Al2GaP3 in #44, uniaxial strain ∥ [100]: -2% / DFT (PBEsol) (remark: without LO-TO splitting) / top optical phonon: 444 cm⁻¹
LaSb2Se2Y3 in #6, biaxial ε_∥ = -1.5%, (100) plane / DFT (PBEsol) (remark: without LO-TO splitting) / top optical phonon: 198 cm⁻¹
AuCuZr4 in #65 / DFT (PBEsol) (remark: without LO-TO splitting) / top optical phonon: 212 cm⁻¹
chalcopyrite BCuSe2 in #122, -4.5% biaxial strain in (100), no Poisson relaxation / DFT (PBEsol) (remark: without LO-TO splitting) / top optical phonon: 656 cm⁻¹